Simulation summary

Calculations on rhombohedral BiAlF6 in R-3, no. 148 with DFT (r2SCAN) yield a Fröhlich coupling constant α for electrons of 5.01, an electron-polaron binding energy Eb of 288 meV, a m*_pol (electron) of 4.0 m0, a Fröhlich α (holes) of 15.1 and an effective LO phonon energy ħω_LO of 53 meV.

Calculations on KSnAsS5 in Pbam (at 300 K) with r²SCAN+rVV10 yield a median mean free path of heat carriers of 6.8 nm, a κ-weighted median phonon speed of 1.7 km/s and a median lifetime of heat-carrying phonons of 3.6 ps.

With r²SCAN+rVV10 and r²SCAN, we obtain for Ca5TeSe4 in I4/m a wavenumber of the most intense infrared band of 180 1/cm, an intensity of the strongest IR band of 965 km/mol, a total IR intensity of 2941 km/mol and a maximum polar-mode LO frequency ωLO of 270 1/cm.

With r²SCAN+SOC, we obtain for RhAsP in P21/c (remark: The undoped crystal's own electrons and holes change the coefficient by 10 μV/K or more up to 10¹⁸ per cm³ at 600 K and up to 10¹⁹ at 900 K, and the second set's often at heavier doping and lower temperature too. Those values hang on the gap, and on giving electrons and holes the same relaxation time. r2SCAN usually makes a gap too narrow. HSE06 gives these bands a gap of 0.87 eV) an undoped Seebeck coefficient along the third-best conducting direction at 300 K of 224 μV K⁻¹, an undoped Seebeck coefficient along the third-best conducting direction at 600 K of 46 μV K⁻¹ and an undoped Seebeck coefficient along the third-best conducting direction at 900 K of 46 μV K⁻¹.